Simulation summary

DFT (PBEsol) gives rhombohedral Sc₄Pd₂CuIn (space group R-3m, rhombohedral) a formation energy from the elements of -0.6 eV/atom. DFT-LDA predicts that monoclinic LaZnAl (space group C2/m, monoclinic) (remark: doubtful: it includes the strain energy of another functional's geometry) has a formation energy from the elements of -0.4 eV/atom. HSE06 hybrid DFT predicts that tetragonal La₂Pt₂In (space group P4/mbm, tetragonal) (remark: doubtful: it includes the strain energy of another functional's geometry) has a formation energy from the elements of -1.2 eV/atom. rev-vdW-DF2 predicts that Ca3InO (space group Pm-3m) has a formation energy from the elements of -1.6 eV/atom. DFT (PBEsol) gives monoclinic Sc₃Se₂S₂ (space group C2/m, monoclinic) a formation energy from the elements of -1.9 eV/atom. r2SCAN meta-GGA predicts that orthorhombic TiNi (space group Cmcm, orthorhombic) has a formation energy from the elements of -0.4 eV/atom. In the lab, TiNi (B2, Pm-3m) shows a formation enthalpy of -68 kJ/mol. HSE06 hybrid DFT gives tetragonal Hf₂Pt₂InSb (space group I-42d, tetragonal) (remark: doubtful: it includes the strain energy of another functional's geometry) a formation energy from the elements of -1.1 eV/atom. DFT-LDA gives rhombohedral ordered Sn₂.₅Si₀.₅N₄ (space group R-3m, rhombohedral) (remark: doubtful: it includes the strain energy of another functional's geometry) a formation energy from the elements of -0.3 eV/atom. rVV10 gives a 2D slab of orthorhombic ScPoBr (space group Pmmn, orthorhombic) (layer number N = 1) a formation energy from the elements of -1.3 eV/atom. MACE-MPA-0 (machine-learned potential) gives triclinic BaAg₂SnTe₃Se (space group P1, triclinic) a formation energy from the elements of -0.6 eV/atom. PBEsol+D3(BJ) gives AgCu2Al (space group Pmmn) (remark: doubtful: it includes the strain energy of another functional's geometry) a formation energy from the elements of -0.1 eV/atom. r2SCAN+rVV10 predicts that Fe2Al (space group I41/amd) (remark: doubtful: it includes the strain energy of another functional's geometry) has a formation energy from the elements of -0.2 eV/atom. optB88-vdW predicts that tetragonal ordered In₀.₂₅Ga₀.₇₅ (space group I4/mmm, tetragonal) (remark: doubtful: it includes the strain energy of another functional's geometry) has a formation energy from the elements of 0.1 eV/atom. r2SCAN+SOC gives monoclinic NbPd (space group C2/m, monoclinic) a formation energy from the elements of -0.2 eV/atom. PET-MAD-S 1.6 (machine-learned potential) predicts that hexagonal Ti₆CuGa₂ (space group P-62m, hexagonal) has a formation energy from the elements of -0.3 eV/atom. PET-OMat-S (machine-learned potential) predicts that orthorhombic BeHg₃S₄ (space group Amm2, orthorhombic) has a formation energy from the elements of -0.3 eV/atom.